Calculated properties

At the HSE06 on r²SCAN geometries level, an O atom (bonded to 2 In and 1 Ga; 3.52 Å from the defect) at an O vacancy holding two H (charge +2; as one H on metal and a hydroxyl; the missing O was bonded to 2 In and 2 Ga; nearest metals Ga at 1.8 Å, In at 2.4 Å, Ga at 2.4 Å, In at 2.4 Å and Ga at 3.4 Å) in amorphous In-Ga mixed oxide with a molar In-to-Ga ratio of 3:1 (remark: such values missed their lab check; a learned potential made the glass) shows a quadrupole coupling C_Q of ¹⁷O of 5.66 MHz. According to transition-state theory on HSE06-D3(BJ)//r²SCAN+rVV10 with a CCSD(T) cluster correction, the reaction N-SiBr3* + NH3 → N-SiBr2(NH2)* + HBr (co-reactant's ligand exchange; following N-H* + SiBr4 → N-SiBr3* + HBr; the grafted Si is bonded to one NH of the surface) on β-Si3N4(0001) terminated with 6.0 NH2 and 6.0 NH groups per nm² (periodic cell with a 1.50 nm² cross section) (remark: r2SCAN+rVV10 missed its lab check on barriers; the products lie above the transition state) has a log10 of the rate constant of crossing the barrier in s⁻¹ (from the adsorbed state, 300 °C) of 9.6. According to TASK on r²SCAN geometries, α-Ga2O3 (R-3c) with 1.56 at.% of the Ga sublattice occupied by Mo (6.5×10^20 cm^-3) (periodic dopants in charge state q = 0, undoped lattice parameters from r2SCAN, w/o SOC) (remark: not checked against measurements; one dopant per cell can't show mixed charge states) has a number of free carriers per dopant in the host's bands of 0.00. At the rev-vdW-DF2 level, MoO2Cl2* → MoO2Cl* + Cl* on Mo(321) precovered with 7.2 CH3/nm² (simulation cell of 1.11 nm² in the surface plane) (remark: this method missed its lab check on clean surfaces' barriers; the barrier may be too high, as the path starts above the reactants' lowest state; the layer rearranges into a higher form than its reference, and a lower one may exist; the search may have missed a lower arrangement of the layer; no saddle was found on the path) shows an energy of the proposed path's top relative to the gas-phase reactant of -3.27 eV. At the ωB97M-V/SMD//B3LYP-D4 level, the second transition state in the aqueous cleavage of the Ge-O bond of GeF3-OSi(OH)3 (a cluster model of a silicate of Ge) by water (3 further explicit waters, in pure water, associative path; at this point: Ge-O forms) shows a Ge-O Wiberg bond order (bond to the leaving group) of 0.71, an intrinsic atomic orbital charge on the central Ge of 1.89 e, an intrinsic atomic orbital charge on the leaving O of -0.98 e and a Ge-O Wiberg bond order (forming bond) of 0.04. At the HSE06 on r²SCAN geometries level, an O atom (bonded to 4 Zn; 3.35 Å from the defect) at an O vacancy (charge +2; the missing O was bonded to 1 Ga and 2 Zn; nearest metals Ga at 1.8 Å, Zn at 2.1 Å, Zn at 2.5 Å, Zn at 3.2 Å and Zn at 3.6 Å) in amorphous Ga-Zn mixed oxide with a molar Ga-to-Zn ratio of 1:5 (remark: such values missed their lab check; a learned potential made the glass) shows a quadrupole coupling C_Q of ¹⁷O of 2.53 MHz. At the r2SCAN level, an In substitutional on Nb (In_Nb) in Nb2N (diniobium nitride) (space group P-31m, trigonal) (remark: not checked against measurements) shows a solution energy (against bulk In and bulk Nb) of 2.87 eV. According to HSE06, a Re substitutional on Al (Re_Al) in alpha-aluminium oxide (charge +2, spin 1, about C1 symmetry, nucleus: Al with 6 O at 1.81 to 2.05 Å, 2.9 Å from the atom with the most spin) has a quadrupole coupling eQVzz/h of ²⁷Al of -3.66 MHz, a field-gradient asymmetry η of 0.24, a net spin on the atom (in its Voronoi cell) of 0.004 electrons, a net s spin on the atom (in its PAW sphere) of 0.002 electrons and a net p spin on the atom (in its PAW sphere) of 0.001 electrons. At the r²SCAN+rVV10 level, initially bare Al(100), after adsorbing 9.4 I per nm² (1.27 nm² cell) (remark: a rebuilt layer, which a real surface needn't reach) shows a mean Bader charge before the modification (surface Al bonded to 1 I of the added atoms) of 0.00 e, a mean length of the intact back bonds to Al before the modification (surface Al bonded to 1 I of the added atoms) of 2.844 Å and a mean length of the intact back bonds to Al after the modification (surface Al bonded to 1 I of the added atoms) of 2.793 Å. According to r²SCAN-D4//ωB97X-D3(BJ), the gas-phase oxidative addition Ru(Me-amd)2(CO) + HI → RuH(Me-amd)2I(CO) (Me-amd: N,N'-dimethylacetamidinate) (remark: the same calculation in ωB97M-V missed its lab check on activation energies) has a transition-state enthalpy at 298 K (relative to the separated reactants, singlet path, step 2 of 2) of -75.8 kJ/mol. According to RPBE//rev-vdW-DF2, CH3C(CH2)OH* → CH3C(CH)OH* + H* on η2-CuAl(001) (Al/Cu-terminated, axis convention b < c < a) (remark: not checked against measurements) has a reaction energy (each species adsorbed separately) of 0.47 eV. At the r2SCAN level, interstitially incorporated In in amorphous CaMgSi2O6 (charge state +1, E_F at midgap, averaged over the lowest-energy site of each cell) (remark: not checked against measurements; a learned potential made the glass) shows a solution energy (against bulk In) of 0.83 eV and a solution energy (against a free In atom) of -1.57 eV. At the PBEsol on r²SCAN+rVV10 geometries level, an isolated slab with 12 metal-atom layers built from bulk ferroelectric Pca21 ZrO2 in the (011) orientation (c as the polar axis, 1×2 slab, 1 O²⁻ removed from the negative side and placed on the positive side in each 76 Å² cell) (remark: not checked against measurements; the bare film is only metastable) shows an energy change from the bare film (per pair of charges put on the faces, negative if favorable) of -3.126 eV. At the harmonic transition-state theory on optB88-vdW//rev-vdW-DF2 level, the reaction Co(acac)2* → Co(CH3C(O)CHC(CH2)O)(acac)* + H* on Si-terminated CoSi2(111) precovered with 2.7 acac per nm² (1.49 nm² cell, acac: acetylacetonate) (remark: the same calculation in rev-vdW-DF2 missed its lab check on clean surfaces' barriers; the barrier may be far too high, as the path may not begin at the reactant's lowest pose; the surface itself rearranges; the layer rearranges into a higher form than its reference, and a lower one may exist; the search may have missed a lower arrangement of the layer; may be too fast, as any rise to the separated fragments isn't counted) shows a log10 of the reaction probability per collision from the gas (300 °C, if the layer doesn't block it) of -11.3. At the r²SCAN on HSE06 geometries level, Si on B's site next to a vacancy of B in h-BN (space group P63/mmc) (at the measured lattice, charge -1, spin 1/2, about C1 symmetry, nucleus: B with 3 N at 1.39 to 1.47 Å, 3.89 Å from the atom with the most spin) (remark: in a test radical the isotropic part was over 25% off the all-electron value) shows an isotropic ¹¹B hyperfine coupling a of 11.2 MHz and an axial ¹¹B hyperfine coupling b (A∥ = a + 2b) of 3.93 MHz. According to LAK on r²SCAN geometries, a Ga atom (bonded to 4 O; 2.58 Å from the defect) at an O vacancy (charge +2; the missing O was bonded to 1 Ga and 3 Zn; nearest metals Zn at 1.7 Å, Ga at 2.3 Å, Ga at 2.6 Å, Zn at 2.8 Å and Zn at 2.8 Å) in a-InGaZnO (In:Ga:Zn = 1:3:6) (remark: such values missed their lab check; a learned potential made the glass; includes a lasting rearrangement of the glass) has a quadrupole coupling C_Q of ⁷¹Ga of 11.3 MHz. According to LAK on r²SCAN geometries, an O atom (bonded to 1 In and 2 Ga at 1.83 to 2.27 Å) in amorphous In-Ga-Zn oxide (In:Ga:Zn = 3:2:1) (defect-free, quenched sample 4) (remark: such values missed their lab check; a learned potential made the glass) has a quadrupole coupling C_Q of ¹⁷O of -5.31 MHz. At the r2SCAN level, BAs:Si (F-43m, N_Si = 5.7×10²⁰ cm⁻³, 1.56% of B sites) (regularly spaced neutral dopants, constrained to the pristine r2SCAN cell) (remark: the same calculation in HSE06 missed its lab check) shows a change from spin-orbit coupling in the optical effective mass (undoped host with as many electrons in rigid bands) of 0.0 %. According to transition-state theory on r²SCAN-D4//PBE0-D3(BJ), the gas-phase reaction GaH2(SiH3) → GaH + SiH4 (remark: not checked against measurements) has a log10 of the high-pressure rate constant in s⁻¹ (300 °C) of -0.4 and a log10 of the high-pressure rate constant in s⁻¹ (400 °C) of 1.5. According to ωB97X-D3(BJ), the gas-phase protolysis RhCl(PF3)2 + CH3CH(CH3)OH → Rh(CH3CH(CH3)O)(PF3)2 + HCl has a reaction entropy at 298 K and 1 bar of -41.1 J/(mol K) and a zero-point contribution to the reaction enthalpy of -14.1 kJ/mol. At the PBEsol on HSE06 geometries level, Hf on Al's site next to interstitial N in wurtzite AlN (space group P63mc) (charge +1, spin 1/2, about C1 symmetry) shows a net spin on all the Al atoms of 0.08 electrons, a net spin on all the Hf atoms of -0.01 electrons and a net spin on all the N atoms of 0.92 electrons. According to HSE06 on r²SCAN+rVV10 geometries, γ-InSe (R3m) with P on 3.12% of the Se sites (5.3×10²⁰ cm⁻³) (bulk layered crystal, periodic array of neutral dopants, site beside 3 In (in its layer's lower half, along z), at the undoped r2SCAN+rVV10 lattice, site symmetry 3m, no spin-orbit coupling) (remark: this method missed its lab check; another form is close in energy, and other methods may prefer it) has a computed change in the band gap on doping (between the host-like band edges) of -0.136 eV. At the ωB97M-V//r²SCAN+rVV10 level, the reaction Fe* + 3 F* + 2 Sn(acac)2(g) → Fe vacancy + FeF(acac)2(g) + 2 SnF(acac)(g) at a top Fe atom (originally bonded to 5 F) on FeF3(01-12) at its fivefold site (1.33 nm² cell) (remark: r2SCAN+rVV10 missed its lab check on which materials etch) shows an overall reaction energy per atom removed of 3.31 eV. According to HSE06 (partly with r²SCAN force constants) + T-matrix and Boltzmann transport, interstitial Ni (Ni_i) in corundum-type gallia (charge state +2, 2 unpaired electrons, free-carrier scattering neglected, defect concentration 1 × 10²⁰ cm⁻³, directionally averaged) (remark: the same calculation in r2SCAN missed its lab check on dopants that give free carriers; the defect's scattering is probably a little low; leaves out scattering by the defect's spin or reorientation) has a lattice thermal conductivity at 300 K (with only the defect's force-constant change, as if it had no mass) of 12.1 W/(m K).